First-principles data

[r2SCAN ΔSCF] non-crystalline In-Ga oxide of metal composition In:Ga = 1:5, defect-free, quenched sample 6 (remark: such values missed their lab check; a learned potential made the glass): offset of the average oxygen 1s minus indium 3d binding-energy difference from the crystalline In2O3 value = 0.21 eV, avg. O 1s − Ga 2p BE separation shift (sample minus β-Ga2O3 crystal) = -0.14 eV
[LAK ΔSCF on r2SCAN geometries] non-crystalline In-Ga oxide of metal composition In:Ga = 2:1, defect-free, quenched sample 5 (remark: such values missed their lab check; a learned potential made the glass): offset of the average oxygen 1s minus indium 3d binding-energy difference from the crystalline In2O3 value = 0.00 eV, avg. O 1s − Ga 2p BE separation shift (sample minus β-Ga2O3 crystal) = -0.41 eV